DFT results

metathesis reaction PtCl2(CO)2 + SiF4 → PtClF(CO)2 + SiClF3 in the gas phase | ωB97X-D3(BJ) | bond length r(Pt–Cl) (reactant 1, reacting bond): 2.28 Å | Mayer bond order of the first reactant's reacting platinum–chlorine bond: 0.81 | q_Hirshfeld(Pt) in the first reactant: 0.33 e | Si–F interatomic distance for the bond undergoing reaction in the second reactant: 1.57 Å | Mayer's bond order for the reacting silicon-fluorine bond in the second-listed reactant: 1.20 | Hirshfeld (stockholder) charge of silicon in the second reactant: 0.69 e
intermediate formed en route from PtCl2(CO)2 and SiHCl3 to Pt(SiCl3)Cl(CO)2 and HCl in the gas phase, spin singlet, Pt-Cl retained and Pt-Si formed, other reacting bonds absent | ωB97X-D3(BJ) | length of the Pt–Cl bond that is cleaved in the reaction: 2.30 Å | Mayer bond order (MBO) of the Pt–Cl bond cleaved during the reaction: 0.77 | length of the H–Si bond that is cleaved in the reaction: 2.64 Å | Mayer bond order (MBO) of the H–Si bond cleaved during the reaction: 0.05 | Pt–Si separation for the bond created by the reaction: 2.33 Å | Mayer bond order (MBO) of the Pt–Si bond created during the reaction: 0.78